With HSE06 at r²SCAN's lattice, we obtain for Cl at the C position adjacent to Mg at the Si position in 4H-carborundum (4H host, C1-symmetric defect of net charge 0) a mean distance from Mg to 3 C neighbours (for the defect's Mg) of 2.021 Å.